Computed values

crystal & symmetry & case & functional & remark & result \\
\hline
InZr3N4 & Pm-3m & - & r2SCAN & - & density ρ 7.47 g/cm^3; decomposition energy (negative if stable) 263 meV/atom; cohesive energy 6.15 eV per atom; density of states at the Fermi energy 0.30 per eV per atom \\
MnV5Cl12 & P-3m1 & - & Boltzmann equation in r2SCAN+U+rVV10 & without scattering by spins & κ_lat along the lowest-conductivity axis (T = 300 K, BTE, r²SCAN+U) 3.92 W/(m K); lattice thermal conductivity anisotropy κ_max/κ_min at 300 K (r2SCAN+U, BTE) 1.29; directionally averaged lattice thermal conductivity κ_lat at 300 K from r2SCAN+U with van der Waals corrections 4.7 W/(m K) \\
ordered Mg0.5Zn0.5In & P4/mmm & - & r2SCAN+rVV10 & - & largest principal plasma frequency 10.24 eV \\
Cu3GeTa2NbO11 & C2/c & temperature: 300 & HSE06 & - & lattice thermal conductivity along the c axis at 300 K (BTE, HSE06) 2.75 W/(m K) \\
MgBeMn2Al4Mo3O16 & P3m1 & temperature: 300 & HSE06 & - & τ_4ph⁻¹/τ_tot⁻¹ for heat-carrying phonons at T = 300 K (HSE06, Boltzmann equation) 3.0 %; phonon MFP at 50% of cumulative κL at 300 K from the HSE06 Boltzmann transport equation 108.7 nm \\
NaCuIn2Te4 & I-4 & temperature: 300 & r2SCAN & - & LTC in the direction of easiest heat flow at 300 K from the phonon Boltzmann equation at the r2SCAN level 1.69 W/(m K); Tr(κL)/3 of the isotopically pure material at 300 K (BTE, r2SCAN functional) 1.64 W/(m K); proportion of heat-carrying phonon scattering due to four-phonon interactions in an r2SCAN BTE calculation at 300 K 22.6 %; κ-weighted median phonon MFP (r2SCAN, BTE, 300 K) 33.1 nm; r2SCAN-BTE κl ∥ a at 300 K 1.69 W/(m K); κ_lat,b (300 K, BTE, r2SCAN) 1.69 W/(m K) \\
BeSiN2 & Pmc2_1 & - & TASK & - & calculated direct–fundamental bandgap difference (TASK) 0.59 eV \\
(10-11) skutterudite Ge3Ir2Se3 surface & - & - & r2SCAN+rVV10 & - & γ_surf 1.2 J m⁻² \\
TiSi3C4 & P3m1 & - & HSE06 & - & calculated direct band gap 2.43 eV; density ρ 3.57 g/cm^3; decomposition energy (negative if stable) 237 meV/atom \\
BiZn4Sb7O16 & Pm & - & HSE06 & - & calculated direct band gap 3.46 eV \\
BaLaAlO4 & P2_12_12_1 & temperature: 600 & Boltzmann equation in the hybrid HSE06 & - & average lattice thermal conductivity at 600 K (HSE06) 1.3 W/(m K); lattice contribution to the thermal conductivity at 600 K, minimized over direction (Boltzmann equation, HSE06 hybrid functional) 1.26 W/(m K); ratio of maximum to minimum directional lattice thermal conductivity at 600 K from the Boltzmann transport equation with HSE06 1.05; HSE06 mean relative line width of the phonon modes at 600 K from the Peierls-Boltzmann equation 6.58 %; κC/(κP + κC) at 600 K (phonon BTE, HSE06) 44.42 % \\
(10-12) Ti4SnC3 surface & P6_3/mmc & - & PBEsol & - & γ_surf 2.3 J m⁻² \\